First-principles data

CdSb2(0001) surface (space group P-3m1), 21.9 Å film by r²SCAN+D4 (remark: doubtful: it includes the strain energy of another functional's geometry) → surface energy 0.94 J/m²
GeLaNi(11-20) surface (space group P6_3/mmc), 6.2 Å film by DFT-PBEsol → surface energy 1.43 J/m²
PoY(001) surface (space group Fm-3m), 9.4 Å film by DFT (r2SCAN) → surface energy 0.32 J/m²
Ba2NiN2 (space group I4/mmm), (001) surface, 12.6 Å film by BEEF-vdW (remark: doubtful: it includes the strain energy of another functional's geometry) → surface energy 0.52 J/m²
Cd2S2TeZn(010) surface (space group Imm2), 6.3 Å film by DFT-PBEsol → surface energy 0.42 J/m²
Ba2HfO4(001) surface (space group I4/mmm), 20.0 Å film by revTPSS (remark: doubtful: it includes the strain energy of another functional's geometry) → surface energy 0.50 J/m²
F8SrY2(001) surface (space group C2), 5.1 Å film by hybrid DFT (HSE06) → surface energy 0.42 J/m²
BiO6ScSr2(11-20) surface (space group R-3), 5.8 Å film by SevenNet-0 (machine-learned potential) → surface energy 0.82 J/m²